DFT results

Ca2H3Cl (P-3m1)
functional: PBEsol
remark: doubtful: it relaxed to a cell whose proportions differ from the given one's by over 8%
average high-frequency dielectric constant: 4.980
zero-frequency electronic refractive index (directional average): 2.232
Δn (ne − no): -0.225

Ge4SSeTe2 (R-3m, No. 166), at 1.5 GPa
functional: rev-vdW-DF2
computed lowest direct bandgap: 0.188 eV